DFT results

| compound | symmetry | case | method | remark | result |
|---|---|---|---|---|---|
| Ta-Zn-Al compound TaZnAl2 | I4/mmm | - | vdW-DF3-opt2 | - | density of electronic states g(E) within roughly 0.2 eV on either side of the Fermi level 0.404 states/eV per atom; average Fermi velocity 4.784 10⁵ m/s; Hill shear modulus 88.00 GPa; isotropic Young's modulus in the Voigt–Reuss–Hill (VRH) scheme 217.0 GPa; elastic constant C11 210.2 GPa; elastic constant C12 135.8 GPa |
| ordered Hg0.25Zn0.75S | P3m1 | - | DFT-PBEsol | - | conduction-band effective mass 0.12 mₑ |
| Sr4Li3AgTe4F4 | I-42m | -3% uniaxial strain along [110] | GLLB-SC | - | calculated band gap E_g 3.78 eV |
| Mn4Pt2CuAg | C222 | +3% biaxial strain in the (001) plane | DFT-HSE06 | - | calculated band gap E_g 0.00 eV |
| CrMn2Pt | Fm-3m | - | DFT-r2SCAN | doubtful | formation enthalpy -0.13 eV atom⁻¹ |
| BeCu2PbSe4 (beryllium copper lead selenide) | I-42m | - | PET-OMAD-S (machine-learned potential) | - | Hill shear modulus 22.00 GPa; isotropic Young's modulus in the Voigt–Reuss–Hill (VRH) scheme 58.88 GPa; elastic constant C11 82.08 GPa; elastic constant C12 50.36 GPa; elastic constant C13 52.29 GPa; elastic constant C33 71.92 GPa |
| Ru-Co-Ag-Al compound Ru2CoAgAl6 | Amm2 | at 10 GPa | AM05 | - | density of electronic states g(E) within roughly 0.2 eV on either side of the Fermi level 0.355 states/eV per atom |
| PbCa2NP | P4/mmm | - | rSCAN | doubtful: it includes the strain energy of another functional's geometry | formation enthalpy -0.63 eV atom⁻¹ |
| Sc-Fe-Ag compound Sc5FeAg4 | P4/mmm | - | DFT-HSE06 | - | cell volume per atom 19.1 Å^3/atom |
| BaHfV2O8 | P-3m1 | - | vdW-DF-C09 | without LO-TO splitting | top zone-centre optical mode 985 cm⁻¹ |
| LuNbSe4 (lutetium niobium selenide) | C2/c | -0.5% biaxial strain in the (001) plane | DFT-r2SCAN | - | lattice parameter a 8.035 Å; b lattice parameter 13.95 Å; unit cell dimension c 6.417 Å; ρ_calc 6.709 g/cm³; mean nearest-neighbour distance 2.570 Å; shortest Se–neighbor distance in the first coordination shell 2.439 Å |
| KIrS2 | P63/mmc | - | DFT-r2SCAN | - | conduction-band effective mass 0.43 mₑ |
| Co-Rh-Ni-Cu compound CoRh4Ni2Cu | P4mm | - | DFT-r2SCAN | - | density of electronic states g(E) within roughly 0.2 eV on either side of the Fermi level 1.006 states/eV per atom; spin polarization near E_F -45.49 %; largest local magnetic moment (spin contribution) 2.195 μB |
| C8H9NOS | P-1 | at 3 GPa | SCAN+rVV10 | - | harmonic mean of the directional hole effective masses 2.038 mₑ |
| NbNO5 | P4/nmm | - | DFT-r2SCAN | - | cell volume per atom 10.7 Å^3/atom |
| Cd2Zn2Se3Te | C2 | +0.5% biaxial strain in the (001) plane | mBEEF | - | harmonic mean of the directional hole effective masses 0.271 mₑ |
| C14H20AuF12N2O2 | P2/c | - | SevenNet-l3i5+D3(BJ) (machine-learned potential) | - | lowest zone-center optical phonon frequency (negative if imaginary) 19.53 cm⁻¹ |
| CsAsS3 | Immm | - | mBEEF | doubtful | harmonic mean of the directional hole effective masses 1.645 mₑ |
| TaAs (tantalum arsenide) | I41md | +3.6% shear strain between [110] and [001] | r²SCAN+D3(BJ)+SOC | - | calculated band gap E_g 0.00 eV |
| Ti-Ta-W compound TiTaW4 | F-43m | - | SevenNet-0 (machine-learned potential) | - | polycrystalline longitudinal sound velocity 4.431 km s⁻¹; transverse acoustic velocity v_T in polycrystalline form 1.871 km s⁻¹; Debye temperature from elastic constants 242.9 K |
| La-Co-Pt compound La6Co2Pt | P-31m | - | SevenNet-0 (machine-learned potential) | doubtful: it relaxed to a cell whose proportions differ from the given one's by over 8% | lowest zone-center optical phonon frequency (negative if imaginary) 17.82 cm⁻¹ |
| FeI3 | C2/m | - | PBEsol+SOC | - | net magnetization 1.11 μ_B/atom |
| TiVGe4 | F222 | +2.4% biaxial strain in the (001) plane | DFT-r2SCAN | - | lattice parameter a 5.043 Å; b lattice parameter 8.708 Å; unit cell dimension c 8.569 Å; ρ_calc 6.872 g/cm³; mean nearest-neighbour distance 2.586 Å; shortest Ti–neighbor distance in the first coordination shell 2.584 Å |
| MgV5O12 (magnesium vanadium oxide) | C2 | -1% uniaxial strain along [100] | HSE12s | - | cell volume per atom 13.4 Å^3/atom |